Calculated properties

crystal  system  theory  remark  core-level Ir 4f7/2 binding energy (from the Fermi level, calibrated to one measured line) [eV]  core-level Ir 4f7/2 binding-energy shift (relative to the substrate's own line) [eV]
bare Ir(111) surface  surface Ir atom (bonded to 9 Ir, and to W of the adsorbate; 0.2 Å above the adsorbate-free surface's top heavy atom; one of 2 alike) beside the adsorbed product of the step WCl4* → WCl3* + Cl* (earlier: WCl5 dissociates at its bond to Cl), θ = 0.98 nm⁻²  PBEsol ΔSCF on r²SCAN+rVV10 geometries  its lab check passed, but had no case like this; the product may have lower forms  60.66  -0.15